Computed values

FeCoPt6Ni4 (#139) | r²SCAN | net magnetic moment: 0.90 μB per atom
GaAl4As5(100) surface (#44), 8.0 Å slab | GGA-PBEsol | ionization potential: 5.31 eV
SrSi2 (#212), As-on-Si substitution (AsSi), 1/16 substitution | SevenNet-l3i5 (machine-learned potential) | substitution energy: -0.54 eV
TiRuGe, (001) thin film, thickness t ≈ 12 Å (ordered-cell indices), W substitution at the outermost Ti sites | rSCAN | work function: 4.23 eV
CuTe(110) surface (#225), 5.7 Å slab | GGA-PBEsol | mean distance to the nearest neighbour: 2.627 Å | distance between the film's outermost nuclei: 3.732 Å | shortest distance between two atoms: 2.587 Å
La2OS2(010) surface (#62), 4.1 Å slab | GGA-PBE | theoretical smallest direct gap: 2.750 eV
Ga5P3As2 (#160) | LDA | mean electron effective mass: 0.05 electron masses
LiSrAl2InP4 (P-42m) | PET-OMat-S (machine-learned potential) | bulk modulus: 54 GPa